DFT results

We ran HSE06+D3(BJ) on a neutral vacancy on the Se sublattice (VSe) (site 4 of 4) in trigonal Pt3HfSe8 (P-3m1) (36-atom cell) and found that its density of states within about 0.4 eV of the Fermi level is 0.170 states/eV per atom.
When Ta substituting for W (site 2 of 3) in W3ReS2Se6 (Pm) (1 in 6) is calculated with HSE06+D3(BJ), the density of states within about 0.4 eV of the Fermi level is 0.172 states/eV per atom.
We ran HISS on a substitutional B impurity at the N site (BN) in hexagonal InZr3N2 (P6_3/mmc) (1 in 12) and found that its density of states within about 0.4 eV of the Fermi level is 0.357 states/eV per atom.
We ran r²SCAN on a neutral Zr vacancy in Hf2ZrAl (P4/mmm) (32-atom cell) and found that its density of states within about 0.4 eV of the Fermi level is 0.810 states/eV per atom.